PET-OMAD-S (machine-learned potential) gives Nb6BiSb in Pm-3 (remark: without LO-TO splitting) a highest phonon wavenumber at q = 0 (without LO–TO splitting) of 224 1/cm.
EAM (force field) predicts that AgCo in P-6m2 has a K_0 of 143 GPa.
AM05 gives N3PTi in Amm2 an atomic volume of 13 Å3/atom.
PBEsol predicts that Mn3Pt in Pm-3m (same cell size and shape as PtNi3) has a K_0 of 283 GPa.
optB88-vdW predicts that CoIr2Ni5Si8 in Pm has a D(E) averaged from about 0.4 eV below to about 0.4 eV above E_F of 0.302 states/eV per atom.
PBE gives AsMnZn in P4/nmm a D(E) averaged from about 0.4 eV below to about 0.4 eV above E_F of 0.627 states/eV per atom and a largest local magnetic moment (spin contribution) of 3.540 Bohr magnetons.
optB86b-vdW predicts that V2STe2 in P3m1 has a net spin moment of 0.0 Bohr magnetons per atom.
PBE gives cubic PbZrO3 in Pm-3m an effective mass of electrons of 0.28 m_0.
r²SCAN+rVV10 predicts that TiPtS2Se2 in P2/m (remark: doubtful: it includes the strain energy of another functional's geometry) has a ΔH_f of -0.9 eV atom⁻¹.
PBEsol gives CdMg3Te6Zn2 in P3m1 a K_0 of 41 GPa.
PBEsol predicts that AlInN4Y2 in R3m (remark: doubtful) has an orientationally averaged electronic relative permittivity ε_r,∞ of 9.260 and a directionally averaged long-wavelength refractive index of 3.043.
HSE06@PBE gives O3PdSr2 in Immm (+0.75% (100) biaxial strain) a theoretical band gap of 1.9 eV.
GW (G0W0@PBE) predicts that GaSc3N4 in P-43m has a theoretical band gap of 2.9 eV.
HSEsol predicts that KNiPS4 in P42/mnm (+3% equibiaxial strain in (001), other strain components zero) has a theoretical direct band gap of 2.889 eV.
PBE predicts that Ta2Nb3N5 in Cm has an a-axis lattice constant of 12.64 Å, a lattice parameter b of 2.957 Å, a unit-cell parameter c of 5.879 Å, a ρ of 10.79 g/cm^3, a mean distance to the closest neighbouring atom of 2.230 Å and a cell angle beta (conventional cell) of 95.55 deg.
PBE gives C2SiTa in P63mc (pressure: 5 GPa) an atomic volume of 12 Å3/atom.
PBE predicts that BaCaO6V2 in P-6m2 (same cell size and shape as BaCaMn2O6) has a mean distance to the closest neighbouring atom of 2.111 Å and an average distance from the V site to its 6 nearest neighbors of 1.943 Å.
PET-MAD-S 1.6+D3(BJ) (machine-learned potential) gives bismuth(III) sulfide in R-3m a frequency of the lowest Γ-point optical mode (negative values denote imaginary frequencies) of 41.88 1/cm.
PBE predicts that ZrTiN2O in Cc (-1% biaxial strain in the (001) plane) (remark: doubtful) has an effective mass of electrons of 1.25 m_0.
PBE gives BaCd2Sb2 in P-3m1 a ΔH_f of -0.5 eV atom⁻¹.
PBEsol predicts that MgO8Ta2Zr in Cm has an effective mass of electrons of 1.42 m_0.
r²SCAN+D3(BJ) predicts that AlB2N2P in P-6m2 (pressure: 1 GPa) has a theoretical direct band gap of 0.202 eV.
RPBE+D3 predicts that zinc germanium nitride in P-6m2 has a theoretical band gap of 0.0 eV. In experiments on ZnGeN2 (Pna21), the band gap is 3.3 eV (approximate value).
SCAN gives B2NSb in P-6m2 (remark: doubtful: it includes the strain energy of another functional's geometry) a ΔH_f of 1.7 eV atom⁻¹.
MACE-MPA-0 (machine-learned potential) predicts that MoTiN2 in P4/mmm has a ΔH_f of -1.0 eV atom⁻¹.
rVV10 gives B2NP in Amm2 a ΔH_f of -0.3 eV atom⁻¹.
r²SCAN gives K3Ta2NbO9 in P4/mmm a ΔH_f of -2.9 eV atom⁻¹.
GFN1-xTB (tight binding) gives GeN4Si2 in P21/m an atomic volume of 12 Å3/atom.
LAK gives RuTi in Pm-3m (same cell size and shape as HfRu) a D(E) averaged from about 0.2 eV below to about 0.2 eV above E_F of 0.204 states/eV per atom and an average Fermi velocity of 5.880 10⁵ m/s.
PBEsol predicts that Ru2FePb in Fm-3m has a net spin moment of 1.1 Bohr magnetons per atom.
LDA predicts that Pb7Sn in Pmm2 (pressure: 2 GPa) has a theoretical band gap of 0.0 eV.
PBE gives GaIn2P2Sb in I4mm a D(E) averaged from about 0.2 eV below to about 0.2 eV above E_F of 0.543 states/eV per atom.